[HISS] ZrSi2CGe2 (Imm2), -1.5% biaxial strain in the (100) plane: average volume per atom = 18.3 Å^3/atom
[LDA] tetragonal Pt2YCa (P4/mmm, No. 123), under uniaxial strain of +1.5% in the [001] direction (remark: doubtful): average Fermi velocity = 7.042 10⁵ m/s
[M08-HX] tetragonal NbAlO4 (I-4m2, No. 119), -2% isotropic strain within the (001) plane: theoretical smallest valence-to-conduction band gap at the same k-point = 6.247 eV
[PET-OMat-S (machine-learned potential)] tetragonal V4Nb2ZrHfGe4 (I4mm, No. 107): average volume per atom = 16.2 Å^3/atom
[SOGGA] monoclinic Hg2PbS3 (Cc, No. 9): electron effective mass = 0.30 m_0
[RPA@r²SCAN] NbPdPt (I4mm): ΔEf = -0.61 eV/atom
[PBEsol] InGa2P3 (I-4m2), at 8 GPa: theoretical band gap Eg = 1.26 eV
[PBEsol] trigonal SnPb2S2Te (P3m1, No. 156): lowest optical-branch frequency at the BZ center (negative for an imaginary mode) = 42.60 cm⁻¹
[PBEsol] In3AlO6 (P-6m2), +1.6% uniaxial strain along [11-20], other dimensions held: energy relative to the unstrained structure = 2.077 meV per atom, applied uniaxial stress (σ > 0 for tension) = 3.974 GPa
[PBEsol] tetragonal InPdMg2 (P4/mmm, No. 123): density of electronic states g(E) within roughly 0.2 eV on either side of the Fermi level = 0.319 states/eV per atom, average Fermi velocity = 10.07 10⁵ m/s, G_VRH = 24.36 GPa, isotropic Young's modulus in the Voigt–Reuss–Hill (VRH) scheme = 65.91 GPa, orientationally averaged unscreened plasma frequency = 7.338 eV, basal-plane Drude plasma energy ħω_p = 7.173 eV
[DD-RSH-CAM+SOC] Ag2SrSnCl6 (R3): theoretical band gap Eg = 5.56 eV
[DD-r²SCANH] trigonal PbLaSbO6 (P312, No. 149), external pressure of 15 GPa: theoretical smallest valence-to-conduction band gap at the same k-point = 5.248 eV
[HSE06] Ga2AlBP4 (R3m): theoretical smallest valence-to-conduction band gap at the same k-point = 1.663 eV
[PET-OMat-S (machine-learned potential)] Ba2ZnGa (P4/mmm): G_VRH = 13.73 GPa, isotropic Young's modulus in the Voigt–Reuss–Hill (VRH) scheme = 34.38 GPa, C11 = 43.65 GPa, C12 = 7.43 GPa, C13 = 17.23 GPa, C33 = 37.31 GPa
[r²SCAN-L] orthorhombic Pt3Si2 (Cmcm, No. 63): density of electronic states g(E) within roughly 0.4 eV on either side of the Fermi level = 0.325 states/eV per atom
[GW (G₀W₀@r²SCAN)] trigonal ZnCd5S5Se (P3m1, No. 156): theoretical band gap Eg = 2.24 eV